First-principles data

With DFT-r2SCAN, we obtain for TaMoW3 (I4mm) (remark: doubtful) a Drude plasma frequency for light polarized along c of 5.751 eV.

With DFT-PBEsol, we obtain for RhCu (R-3m) (on the lattice of PtCu) (remark: doubtful) a Drude plasma frequency for light polarized along c of 5.730 eV.

With DFT-PBEsol, we obtain for LuZnGa3 (I4mm) (cell parameters taken from LaZnGa3) (remark: doubtful) a Drude plasma frequency for light polarized along c of 4.595 eV.

Calculations on BaCu2Sn (R-3m) with DFT-PBEsol (remark: doubtful) yield a Drude plasma frequency for light polarized along c of 2.709 eV.

With DFT-r2SCAN, we obtain for La3CaMg2 (P4/mmm) (remark: doubtful) a Drude plasma frequency for light polarized along c of 0.755 eV.

Calculations on AlB2-type TiB2 (P6/mmm) with DFT-PBEsol (remark: doubtful) yield a Drude plasma frequency for light polarized along c of 3.365 eV.

Calculations on BaMgAu2Zn2 (P-3m1) (cell parameters taken from BaMgAu2Al2) with DFT-PBEsol (remark: doubtful) yield a Drude plasma frequency for light polarized along c of 2.205 eV and a product of resistivity and electron mean free path along the c direction of 48.19 10⁻¹⁶ Ω m².

Calculations on Nb2In (I4/mmm) with DFT-r2SCAN (remark: doubtful) yield a Drude plasma frequency for light polarized along c of 2.224 eV.